DFT results

Calculations on Ir substituting for Li in trigonal LN with DD-RSH-CAM yield an emission FWHM at 300 K for electron capture in charge state +3 of 0.69 eV.